* a free-standing (001) film of 12 cation layers cut from polar orthorhombic (Pca21) Hf0.5Zr0.5O2, polar axis c, Hf and Zr in alternate planes, with 2 H2O taken up on each face and 1 × (H⁺ taken off on the positive face and H⁺ added on the negative face) per 26 Å² cell: PBEsol on r²SCAN+rVV10 geometries (remark: not checked against measurements; sensitive to the arrangement of H) E_vac(P+ face) − E_vac(P− face) 0.77 eV